According to HSE06, TiRh2Al3 (P4/mmm) has a formation energy of -1.04 eV per atom. At the HSE06 level, Sr4ZnCd (Cmmm) shows a formation energy of -0.15 eV per atom. According to PBEsol, BaMn2P2O (P4/mmm) has a formation energy of -1.00 eV per atom. At the MS-B86bl level, WPd6Zn (P4/mmm) shows a formation energy of -0.26 eV per atom. At the PBEsol level, La2PSe (P4/mmm) shows a formation energy of -1.85 eV per atom. According to LAK, PdRh2Zn (I-4m2) (remark: doubtful: it includes the strain energy of another functional's geometry) has a formation energy of -0.16 eV per atom. According to HSE06, TaNbCr4C4N2 (Imm2) has a formation energy of 0.05 eV per atom. At the r2SCAN level, NbTiSiGe3 (C2) shows a formation energy of -0.39 eV per atom.